{"formula": "Pb2HfTiO6", "sg": "Pmm2", "case": "V substituting for Ti, 1 in 4", "xc": "DFT-PBEsol", "net spin moment of the cell [μB]": 1, "largest spin moment on one atom [μB]": 0.632}
{"formula": "trigonal AlCu2InO4", "sg": "P-3m1", "case": "neutral V_{In}, supercell size: 32 atoms", "xc": "PBE+U+D3", "net spin moment of the cell [μB]": 3, "largest spin moment on one atom [μB]": 0.254}
{"formula": "RuGe", "sg": "Pm-3m", "case": "Pt substituting for Ru, 1 in 16", "xc": "DFT-r2SCAN", "remark": "doubtful", "net spin moment of the cell [μB]": 0.222, "largest spin moment on one atom [μB]": 0.111}
{"formula": "tetragonal Ba2FeNbO6", "sg": "P4/mmm", "case": "neutral V_{O} (next to 1 Fe and 1 Nb), supercell size: 30 atoms", "xc": "HSEsol", "remark": "not the ground state", "net spin moment of the cell [μB]": 13.64, "largest spin moment on one atom [μB]": 3.965}
{"formula": "tetragonal Hf3O8Zr", "sg": "P-42m", "case": "Sc_{Hf} (site 2 of 2), site fraction 1/6", "xc": "DFT (LDA)", "remark": "doubtful", "net spin moment of the cell [μB]": 0.000, "largest spin moment on one atom [μB]": 0.000}
{"formula": "cubic Ba2O6SnTi", "sg": "Fm-3m", "case": "neutral V_{Ba}, supercell size: 30 atoms", "xc": "DFT-PBE", "remark": "doubtful: the moment doesn't fit the electron count, so bands are partly filled on this k-mesh", "net spin moment of the cell [μB]": 1.603, "largest spin moment on one atom [μB]": 0.106}
{"formula": "enargite-type Cu3PS4", "case": "neutral V_{Cu} (site 1 of 2), supercell size: 32 atoms", "xc": "DFT-PBE", "remark": "doubtful", "net spin moment of the cell [μB]": 0.004, "largest spin moment on one atom [μB]": 0.000}
{"formula": "Mg4SSeTe2", "sg": "Pm", "case": "P substituting for Se, 1 in 4", "xc": "PBE+D3(BJ)", "remark": "doubtful", "net spin moment of the cell [μB]": 0.435, "largest spin moment on one atom [μB]": 0.180}
{"formula": "GaAl3O6", "sg": "R3", "case": "neutral Al vacancy (site 1 of 3), 40-atom cell", "xc": "DFT-PBEsol", "remark": "doubtful", "net spin moment of the cell [μB]": 3}
{"formula": "tetragonal BrCs", "sg": "I4/mmm", "case": "Se_{Br}, biaxial ε_∥ = -1.5% on (001), doping level 1/16", "xc": "DFT-PBE", "net spin moment of the cell [μB]": 1}
{"formula": "rhombohedral CuK5Sb2", "sg": "R-3m", "case": "Sn_{Sb}, +1.2% biaxial strain in the (0001) plane (indexed on the ordered cell), 1 in 8", "xc": "BLYP+U", "net spin moment of the cell [μB]": 1, "largest spin moment on one atom [μB]": 0.291}
{"formula": "tetragonal AsMnNa", "sg": "P4/nmm", "case": "neutral Na_{As}, supercell size: 24 atoms", "xc": "DFT-PBEsol", "net spin moment of the cell [μB]": 0.001, "largest spin moment on one atom [μB]": 3.337}
{"formula": "MgCdZnO3", "sg": "P3m1", "case": "Li substituting for Mg, 1 in 4", "xc": "DFT-PBEsol", "remark": "doubtful", "net spin moment of the cell [μB]": 0.021, "largest spin moment on one atom [μB]": 0.002}
{"formula": "orthorhombic O7Sn2Sr3", "sg": "Cmcm", "case": "Nb_{Sn}, site fraction 1/4", "xc": "BLYP", "remark": "doubtful", "net spin moment of the cell [μB]": 0.000, "largest spin moment on one atom [μB]": 0.000}
{"formula": "orthorhombic Na2Se2Zn", "sg": "Ibam", "case": "N_{Se}, with 25% nitrogen", "xc": "PBE+D4", "net spin moment of the cell [μB]": 1, "largest spin moment on one atom [μB]": 0.871}
{"formula": "tetragonal LiPS4Zn", "sg": "I-4", "case": "Sn_{P}, site fraction 1/5", "xc": "DFT-r2SCAN", "net spin moment of the cell [μB]": 0.911, "largest spin moment on one atom [μB]": 0.072}